[WC] tetragonal NaClF (I4/mmm, #139): direction-averaged hole mass mh (harmonic mean) = 1.773 m₀
[PBEsol+SOC] tetragonal cesium rubidium iridium oxide CsRb2IrO4 (I-4m2, #119): magnetic moment = 0.22 μB/atom
[LDA] trigonal Ti5Mo intermetallic (P-3m1, #164): density of states within about 0.2 eV of the Fermi energy = 1.702 states/eV per atom
[rev-vdW-DF2] VTiSe3Te (Cm): magnetic moment = 0.19 μB/atom